First-principles data

rhombohedral In<sub>4</sub>PAs<sub>3</sub> [R3m], neutral arsenic-site vacancy (site 1 of 3), 32-atom cell, from the pure elements by PET-OMat-S (machine-learned potential) => E<sub>f</sub> 2.14 eV
tetragonal Al<sub>6</sub>VZr [P4/mmm], neutral zirconium-site vacancy, 32-atom cell, from the pure elements by PBEsol => E<sub>f</sub> 1.91 eV
rhombohedral ordered InAl0.5Ga0.5S3 [R3, rhombohedral], neutral Li in an interstitial position, 30-atom cell, chemical potentials of the pure elements by PET-OMat-S (machine-learned potential) => E<sub>f</sub> -1.42 eV
hexagonal Al<sub>2</sub>CuAgO<sub>4</sub> [P-6m2], neutral silver-site vacancy, 32-atom cell, from the pure elements by SevenNet-0 (machine-learned potential) => E<sub>f</sub> 0.27 eV
monoclinic Cd<sub>5</sub>S<sub>3</sub>SeTe [Cm], neutral antisite selenium on the sulfur sublattice (site 2 of 3), 30-atom cell, from the pure elements by PBEsol => E<sub>f</sub> 0.12 eV
tetragonal Zr<sub>3</sub>HfO<sub>8</sub> [I-42m], neutral native zirconium interstitial, 24-atom cell, from the pure elements by WC (remark: doubtful: it includes the strain energy of another functional's geometry) => E<sub>f</sub> 2.03 eV
tetragonal TaC [I4/mmm], neutral carbon-site vacancy, under -1.6% of biaxial strain in the (001) plane, 32-atom cell, C-rich by PBE => E<sub>f</sub> 0.46 eV
MgZn2O3 [P31m], neutral O vacancy (next to 4 Zn), 36-atom cell, from the pure elements by PBEsol => E<sub>f</sub> 3.88 eV
trigonal GaSc<sub>5</sub>N<sub>6</sub> [P-3m1], neutral fluorine in an interstitial position, 48-atom cell, from the pure elements by PBEsol => E<sub>f</sub> -0.95 eV
rhombohedral InScO<sub>3</sub> [R-3], neutral indium-site vacancy, 40-atom cell, from the pure elements by PBEsol => E<sub>f</sub> 8.73 eV
monoclinic SnHg<sub>4</sub>GeSe<sub>8</sub> [C2], neutral antisite germanium on the selenium sublattice (site 1 of 4), 28-atom cell, from the pure elements by PBEsol (remark: doubtful: it includes the strain energy of another functional's geometry) => E<sub>f</sub> 1.34 eV
TaW2N3 [P-6m2], neutral W vacancy, 24-atom cell, from the pure elements by r2SCAN (remark: doubtful: it includes the strain energy of another functional's geometry) => E<sub>f</sub> -2.02 eV
trigonal Al<sub>2</sub>GaPAs<sub>2</sub> [P3m1], neutral arsenic-site vacancy (next to 4 Al), under +1.5% of biaxial strain in the (0001) plane (on the ordered crystal's own axes), 24-atom cell, from the pure elements by PBE => E<sub>f</sub> 3.85 eV
tetragonal Co<sub>2</sub>NiS<sub>4</sub> [I4<sub>1</sub>/amd], neutral antisite sulfur on the nickel sublattice, 28-atom cell, from the pure elements by PET-OMat-S (machine-learned potential) => E<sub>f</sub> 2.56 eV
tetragonal AgTi<sub>2</sub> [I4/mmm], neutral antisite titanium on the silver sublattice, under +2% of biaxial strain in the (001) plane, 27-atom cell, Ti-rich by LDA (remark: doubtful: it includes the strain energy of another functional's geometry) => E<sub>f</sub> 0.56 eV
HfNbW2C3 [R3m], neutral C interstitial, 28-atom cell, from the pure elements by PBE => E<sub>f</sub> -0.13 eV